Simulation summary

PBE0-D3(BJ)//ωB97X-D3(BJ) run on gas-phase dissociative ionization e⁻ + AlH2(OEt) → AlH(OEt)⁺ + H + 2 e⁻ (remark: not checked against measurements) finished: thermodynamic energy threshold E_thr at 0 K = 10.23 eV